Within MACE-MPA-0 (machine-learned potential), hexagonal Ti6InSi (P-6m2) is found to have a volume of 16.8 Å³ per atom. rhombohedral YSc3GaN5 (R3m) was studied in PET-OMat-S (machine-learned potential), where its volume equals 11.8 Å³ per atom.